Within PBE+D3, Ga2Al3P2As3 (space group Cm) is found to have a harmonic average of the effective mass of holes over crystal directions of 0.232 m₀.
Within PBEsol, phosphorus incorporated on the carbon sublattice (P(C)) (next to 3 Si and 1 Sn) in SnSi3C2Ge2 (space group Pm, no. 6) (25% P doping) is found to have a D(E) averaged from about 0.4 eV below to about 0.4 eV above E_F of 0.145 states/eV per atom.
ordered Si0.5Ge0.5O2 (space group F-43m, no. 216) was studied in PBEsol, where its volume per atom equals 18.9 Å³ per atom.
The (11-20) facet of RuRe (space group R-3m, no. 166) (film thickness 6.8 Å) was studied in PET-OMAD-S (machine-learned potential), where its surface energy per unit area equals 3.28 J/m2.